When ThPo2Br2 [C2/m] is calculated with DFT-PBEsol, the density of states N(E) averaged over approximately EF ± 0.2 eV is 0.204 states/eV per atom, the arithmetic mean of the Voigt and Reuss shear moduli is 12.25 GPa, the isotropic Young's modulus in the Voigt–Reuss–Hill (VRH) scheme is 31.64 GPa, the polycrystalline Poisson's ratio ν (Hill average) is 0.291, the isotropic aggregate VP is 2.323 km/s and the aggregate shear-wave velocity VS is 1.260 km/s.
When V3O7 [Pmmn] is calculated with HISS, the calculated energy of the lowest unoccupied state relative to the highest occupied state is 2.525 eV and the maximum atom-resolved spin moment is 0.781 μB.
When v_Se^0 (site 3 of 4) in Nb2WReSe8 [Pmm2] (24-atom supercell, referenced to the pure elements) is calculated with DFT-HSE06 (remark: doubtful: it includes the strain energy of another functional's geometry), the formation energy E_f is 3.01 eV.
When Pb substituting for Al in SrScPd2Al [I-4m2] (1 in 5) is calculated with DFT-PBEsol, the density of states N(E) averaged over approximately EF ± 0.4 eV is 0.710 states/eV per atom.